Simulation summary

Calculations on one impact of a neutral 35 eV Ar atom on amorphous SiO2 with 1.4 free OH per nm² (incident along the normal, on a line that passes 0.34 Å from O 0.6 Å below the top and 1.46 Å from Si 1.2 Å below the top, slab at 0 K) with r2SCAN (remark: not checked against measurements; one trajectory, not a mean; a learned potential made the glass) yield a ΔE_lasting = E(relaxed slab with Ar) + E(whatever left it, at rest) − E(untouched slab) − E(free Ar) of 2.74 eV.
Calculations on one impact of a neutral 25 eV Br atom on Br-Si(100)(2×1) with one Si-Br bond on each dimer atom (perpendicular incidence, target point 0.1 Å from the highest Si, line 0.77 Å from Br lying 2.1 Å above the top and 0.10 Å from Si lying at the top, substrate at 0 K) with RPBE on r2SCAN geometries (remark: not checked against measurements; one trajectory, not a mean) yield a ΔE_lasting = E(relaxed slab with Br) + E(whatever left it, at rest) − E(untouched slab) − E(free Br) of 4.84 eV.
With PBEsol on r2SCAN geometries, we obtain for one impact of a neutral 35 eV Ar atom on uncovered amorphous Al2O3 surface (incidence angle 0° from the normal, aiming point displaced 0.1 Å from the centre of the widest gap between the outermost atoms, closest approach of the incident line 0.60 Å to O 1.6 Å down and 1.78 Å to Al 1.7 Å down from the top, substrate temperature 0 K) (remark: not checked against measurements; one trajectory, not a mean; a learned potential made the glass) an E(relaxed slab) + E(departed species at rest) − E(initial slab) − E(free projectile) of 1.75 eV.
Calculations on one impact of a neutral 25 eV Ar atom on 1L-MoS2 (at normal incidence, aiming point 0.1 Å from the highest-lying atom (S), impact line 0.10 Å from top S and 1.73 Å from Mo 1.6 Å deeper than the top, slab temperature 0 K) with r2SCAN+rVV10 on r2SCAN geometries (remark: not checked against measurements; one trajectory, not a mean) yield an E(relaxed slab) + E(departed species at rest) − E(initial slab) − E(free projectile) of 6.04 eV.